{"compound": "AgAsSe", "space_group": "Pnma", "method": "r2SCAN", "energy of formation [eV per atom]": -0.09}
{"compound": "Au2Zn3Cu3", "space_group": "Pmmm", "system": "1 + 1 superlattice", "method": "r2SCAN", "energy of formation [eV per atom]": -0.15}
{"compound": "AgInSe2", "space_group": "Pmn2_1", "method": "r2SCAN", "energy of formation [eV per atom]": -0.46, "experiment": "AgInSe2 (I-42d): formation enthalpy = -241.8 kJ/mol"}
{"compound": "post-perovskite MgGeO3", "space_group": "Cmcm", "method": "SevenNet-0 (machine-learned potential)", "energy of formation [eV per atom]": -2.03, "experiment": "MgGeO3 (phase not stated): formation enthalpy = -1208.3 kJ/mol (298 K)"}
{"compound": "ZrNi2Ge2", "space_group": "I4/mmm", "method": "WC", "remark": "doubtful: it includes the strain energy of another functional's geometry", "energy of formation [eV per atom]": -0.62}
{"compound": "ordered Co2FeAl0.5Ga0.5", "space_group": "P4/mmm", "system": "1 + 1 superlattice", "method": "HSE06", "remark": "doubtful: it includes the strain energy of another functional's geometry", "energy of formation [eV per atom]": -0.38}
{"compound": "A15 Ta3Ge", "method": "r2SCAN", "energy of formation [eV per atom]": -0.18}
{"compound": "CdGeP2", "space_group": "R3m", "method": "RPA@r2SCAN", "energy of formation [eV per atom]": 0.04, "experiment": "CdGeP2 (I-42d): formation enthalpy = -97.2 kJ/mol, or -0.252 eV/atom"}
{"compound": "ZnAsP", "space_group": "R3m", "method": "r2SCAN", "remark": "doubtful: it includes the strain energy of another functional's geometry", "energy of formation [eV per atom]": 0.21}
{"compound": "BaPdRuSi2", "space_group": "I-4m2", "method": "r2SCAN", "energy of formation [eV per atom]": -0.71}
{"compound": "CrWMn2O8", "space_group": "Amm2", "system": "1 + 1 superlattice", "method": "PBEsol", "energy of formation [eV per atom]": -1.82}
{"compound": "ordered Mg0.5Zn0.5S0.5Se0.25Te0.25", "space_group": "Pmm2", "system": "1 + 1 superlattice", "method": "HSE06", "energy of formation [eV per atom]": -1.07}
{"compound": "BaSrMg4Cu2In2", "space_group": "P4mm", "system": "2 + 2 superlattice", "method": "vdW-DF-cx", "remark": "doubtful: it includes the strain energy of another functional's geometry", "energy of formation [eV per atom]": -0.18}
{"compound": "Ti2TaMoGeSi", "space_group": "P4mm", "system": "1 + 1 superlattice", "method": "r2SCAN", "energy of formation [eV per atom]": -0.40}
{"compound": "CuAuS2F2", "space_group": "P2/c", "system": "2 + 2 superlattice", "method": "LDA", "energy of formation [eV per atom]": -0.72}
{"compound": "ZrNbC", "space_group": "P-3m1", "system": "4 + 4 superlattice", "method": "PET-OMat-S (machine-learned potential)", "energy of formation [eV per atom]": -0.55}